Simulation summary

compound; symmetry; case; functional; remark; result
gallium arsenide (GaAs); F4̄3m, No. 216; Ga vacancy at the As-type core of the Frank partial of vacancy character, Burgers vector b = 1/3⟨111⟩, dislocation line ∥ ⟨110⟩, stacking fault plane (111), most stable core found, defect spacing along the line 16.0 Å; r2SCAN; -; "distance from the dislocation core center to the most stable site, q = -1 4.5 Å; Voronoi excess volume, before segregation, of its most favourable core site at charge -1 -2.4 %"
polar orthorhombic Pca2_1 phase of HfO₂ with 12.5% of its cations replaced by La clustered on neighbouring sites and 3.12% of its O sites vacant for charge compensation; -; stress: 0, cell: Hf₂₈La₄O₆₂, polarization switching: homogeneous, path: via tetragonal; r²SCAN+rVV10; the polar phase is strongly distorted; "mean displacement of the anion sublattice relative to the cation sublattice 0.432 Å; effective charge per anion over the polarization reversal path -2.01 e"
amorphous ternary oxide containing indium and zinc in a mole ratio of 1 to 5; -; "Zn atom (bonded to 4 O; 3.07 Å from the defect) at an O vacancy (charge 0; the missing O was bonded to 1 In and 3 Zn; nearest metals In at 2.1 Å, Zn at 2.2 Å, Zn at 2.5 Å, Zn at 2.7 Å and Zn at 3.1 Å)"; HSE06 on r²SCAN geometries; "such values missed their lab check; a learned potential made the glass; it may ionize in a larger cell"; ⁶⁷Zn quadrupolar coupling constant C_Q 28.1 MHz
amorphous ternary oxide containing indium and gallium in a mole ratio of 1 to 1; -; "O atom (bonded to 3 In; 2.61 Å from the defect) at an O vacancy with one H 3.7 Å away (charge -1; as H on metal; the missing O was bonded to 1 In and 2 Ga; the metals nearest to the vacant site are In at 1.5 Å, In at 2.0 Å, In at 2.4 Å, In at 3.3 Å and Ga at 3.3 Å)"; HSE06 on r²SCAN geometries; "such values missed their lab check; a learned potential made the glass; it may ionize in a larger cell; metals trap two of the electrons, and in HSE06 such forms are almost never as stable as charge +1"; ¹⁷O NMR quadrupolar coupling parameter C_Q 5.50 MHz
amorphous HfO₂ with 6.7 F atoms/nm²; -; "Si atom (bonded to N and 3 C; one of 2 alike) of intact adsorbed SiMe3(NHSiMe3), areal coverage of 0.84 per square nanometer"; r²SCAN on r²SCAN+rVV10 geometries; "one small patch, and a learned potential made the glass; the surface is metastable, as it has a lower form"; "ground-state QTAIM charge of Si 2.85 e; Bader atomic charge q(Si) in the core-hole final state, hole charge counted 1.98 e; increase in the adsorbate's Bader electron population with the core hole (an overestimate of the charge transfer) 0.08; initial-state Si 2p3/2 CLS range over like atoms (max − min) 0.27 eV"
amorphous La2Si2O7; -; reaction La-O + NH3 → La-NH2 + H-O of one molecule with one La-O bond, at one 2.64 Å bond picked as typical, with the attacked La bonded to 8 O, and the leaving O to 1 Si and 3 La at angles of 94°, 98° and 113° to the bond, with the molecule beside it, before it reacts; r²SCAN+rVV10; a learned potential made the glass; "QTAIM charge of the attacked La center 2.21 e; Bader charge of the leaving oxygen -1.55 e; Bader effective charge of the N atom originating from the molecule -1.32 e; atoms-in-molecules (AIM) net charge of the transferred hydrogen 0.46 e"
4H-silicon carbide; -; phosphorus dopant on a carbon site adjacent to a vanadium dopant on a silicon site, 4H polytype, charge +2, on the C site with 4 Si at 1.89 Å and the Si site with 4 C at 1.88 to 1.89 Å, atom: C with 3 Si at 1.89 to 1.92 Å and 1 V at 1.90 Å, 1.9 Å from the defect; r²SCAN ΔSCF; such values missed their lab check; "ΔEB(C 1s) relative to the same site in the perfect lattice 0.76 eV; C 1s BE shift referenced to the mean over C sites in the pristine host 0.74 eV; C 1s initial-state CLS vs. the equivalent site in defect-free bulk 1.16 eV; core-hole screening component of the carbon 1s XPS chemical shift vs. the same crystallographic site in the defect-free crystal -0.40 eV"
gaseous SnMe(OH)2; -; name: dihydroxo(methyl)tin; binary-encounter-Bethe (BEB) theory on Hartree-Fock orbitals with an ωB97M-V threshold; this method missed its lab check; peak total electron-impact ionisation cross-section 9.98 Å²
β-silicon nitride; P6₃/m, No. 176; silver dopant on a silicon site, charge -2, spin 1/2, about Cs symmetry, nucleus: N with 2 Si at 1.66 to 1.67 Å and 1 Ag at 2.04 Å, 2.04 Å from the atom with the most spin; r²SCAN on HSE06 geometries; in a test radical the isotropic part was over 25% off the all-electron value; "¹⁴N Fermi contact hyperfine constant 47.7 MHz; nitrogen-14 anisotropic hyperfine parameter (A∥ − a)/2 14.9 MHz"
cyclo[CH(CH₂CH₃)CH₂CH₂CH₂CH₂]* ⟶ cyclo[C(CH₂CH₃)CH₂CH₂CH₂CH₂]* + H* on Ni₂Al₃(101̄1) with Al termination; -; -; RPBE//rev-vdW-DF2; the reactant is unbound in this method, so this means little; barrier height from the adsorbed reactant to the transition state 1.89 eV
clean iridium (111) surface; -; ordered monolayer of the phosphonic acid C11H26NO3P (R-PO(OH)2 → RPO3H* + ½ H2, R = 11-aminoundecyl); rev-vdW-DF2; this kind of calculation missed its lab check; grafting density σ with minimum energy per molecule (σ = 3.93, 4.49 or 5.24) 3.93 molecules/nm²
B1 magnesium oxide; -; iron hopping between interstitial positions, path: the lowest for long-range travel, charge +2; PBEsol; "a rival form or path lies close; the supercell may bias an open shell's anisotropy; not checked against measurements"; "lowest principal value of the elastic dipole difference, saddle point minus orientation-averaged ground state (positive = expansive) -3.4 eV; ΔP2 (ΔP1 ≤ ΔP2 ≤ ΔP3), principal values of the saddle-point elastic dipole minus the orientation-averaged ground-state dipole, positive = expansive 2.0 eV; largest principal value of the saddle-point elastic dipole tensor relative to the orientationally averaged ground-state dipole tensor (positive for lattice expansion) 4.4 eV"
ruthenium (Ru); P6₃/mmc, No. 194; ordered alloy with Be substituting for 1 of 16 Ru atoms, neutral Ru₁₅Be supercell, space group P6̄m2, uniaxial tension along [0001], all other stress components relaxed; r2SCAN; run without spin, though a magnetic state lies lower at the highest stress; "interatomic distance for the most elongated Ru–Ru neighbor pair under 12.5% tensile strain 3.003 Å; interatomic distance for the most elongated Ru–Ru neighbor pair under 15% tensile strain 3.095 Å; interatomic distance for the most elongated Ru–Ru neighbor pair under 17.5% tensile strain 3.187 Å"
Si₂H₆* → 2 SiH₃* on I-precovered Mo(321) (6.3 I/nm²); -; slab area 1.11 × 10⁻¹⁴ cm² per cell; rev-vdW-DF2; "not checked against measurements; the layer rearranges into a higher form than its reference, and a lower one may exist; an adsorbate has partly split; an adsorbed state may be short-lived; it may split as it lands"; ΔE of reaction with adsorbates at infinite separation -1.69 eV
near-interface Ga_Si in an a-SiO₂/a-InGaZnO₄ stack; -; 5.7 Å into the amorphous SiO2 from interface 1, at a site bonded to 4 O, Fermi level at the VBM of amorphous InGaZnO4, against α-Ga and Si; HISS; "one site in one model; a hybrid's energy for a metal is a doubtful reference; not checked against measurements"; "E_f (q = +1) 6.29 eV; E_f (q = 0) 6.81 eV; E_f (q = -1) 7.92 eV"
*SiClI₂ → *SiClI + *I on Mo₅Si₃(110) (Si-terminated); -; -; harmonic transition-state theory on rev-vdW-DF2; "this method missed its lab check on barriers; further bonds break past the saddle"; "decadic logarithm of the forward rate coefficient in s⁻¹ at 200 °C 11.2; decadic logarithm of the forward rate coefficient in s⁻¹ at 300 °C 11.5; decadic logarithm of the forward rate coefficient in s⁻¹ at 400 °C 11.7; log10 of the reverse rate constant in s⁻¹ at 300 °C, per site at unit coverages 3.1"